Compound	Symmetry	Case	Functional	Result
MgLa$_2$O$_4$	I4/mmm	+0.8% biaxial strain in the (001) plane	PBE	average volume per atom 14.0 Å3/atom
Ca$_2$ZrRuO$_6$	C2/m	-	SevenNet-0 (machine-learned potential)	B$_0$ 155 GPa